{"formula": "AuAg", "sg": "R-3m", "case": "(11-20) face, 4.3 Å film", "xc": "PBEsol", "average DOS within approximately ±0.2 eV of the Fermi level [states/eV per atom]": 0.252}
{"formula": "B2 ScAg", "sg": "Pm-3m", "case": "(110) surface, 7.3 Å film", "xc": "PBE", "average DOS within approximately ±0.2 eV of the Fermi level [states/eV per atom]": 1.260}
{"formula": "epsilon-TiO", "case": "(10-10) face, 7.1 Å film", "xc": "PBE+rVV10L+U", "average DOS within approximately ±0.2 eV of the Fermi level [states/eV per atom]": 0.472}
{"formula": "CoNiAl2", "sg": "P21", "case": "(100) face, 13.7 Å film", "xc": "LDA", "WF [eV]": 4.79}
{"formula": "Ca2Ge", "sg": "Fm-3m", "case": "point defect Vac_Ge⁰, 48-atom cell, Ge-rich", "xc": "LDA", "remark": "doubtful: it includes the strain energy of another functional's geometry", "formation enthalpy [eV]": 2.86}
{"formula": "Si2GeC", "sg": "P-4m2", "xc": "r²SCAN", "average DOS within approximately ±0.4 eV of the Fermi level [states/eV per atom]": 0.117}
{"formula": "L12 Ni3Mn", "case": "point defect Al_Mn, 1 in 8", "xc": "PBEsol", "lattice constant a [Å]": 3.507, "mean distance between the dopant and its 12 nearest neighbours [Å]": 2.484, "relative change in mean atomic volume [%]": 0.191}
{"formula": "BaNiS2", "sg": "P4/nmm", "xc": "PBE", "average DOS within approximately ±0.4 eV of the Fermi level [states/eV per atom]": 0.569}
{"formula": "VNbC2", "sg": "P-6m2", "case": "point defect B_C, 1 in 18", "xc": "PBEsol", "lattice constant a [Å]": 2.952, "unit-cell edge length c [Å]": 5.463, "mean distance between the dopant and its 6 nearest neighbours [Å]": 2.198, "relative change in mean atomic volume [%]": 0.833}
{"formula": "K2PdO2", "sg": "Immm", "case": "(010) surface, 7.9 Å film", "xc": "PBEsol", "electron affinity χ [eV]": 2.24}
{"formula": "K4HgP2", "sg": "R-3m", "case": "point defect Na_K (10-fold site), 1 in 16", "xc": "r²SCAN", "substitution energy E_sub [eV]": 0.27}
{"formula": "Ta2W2GeSi7", "sg": "Cm", "xc": "r²SCAN", "lattice constant a [Å]": 8.008, "cell length b [Å]": 4.607, "unit-cell edge length c [Å]": 9.191, "interaxial angle β in the conventional cell [deg]": 90.01}
{"formula": "TaNb2C3", "sg": "Immm", "case": "point defect Vac_C⁰ (site 1 of 2), 30-atom cell", "xc": "PBE", "average DOS within approximately ±0.4 eV of the Fermi level [states/eV per atom]": 0.370}
{"formula": "TaAs", "sg": "I41md", "case": "Sn substituting for As, 1 in 18", "xc": "PBE", "lattice constant a [Å]": 3.485, "unit-cell edge length c [Å]": 11.75, "mean distance between the dopant and its 6 nearest neighbours [Å]": 2.739, "relative change in mean atomic volume [%]": 1.089}
{"formula": "Zr3S4Se2", "sg": "C2/m", "xc": "r2SCAN+D3(BJ)", "formation energy per atom [eV atom⁻¹]": -1.78}
{"formula": "rocksalt HfN", "case": "(001) face, 4.5 Å film", "xc": "PW91", "remark": "doubtful: it includes the strain energy of another functional's geometry", "E_surf [J/m2]": 1.49}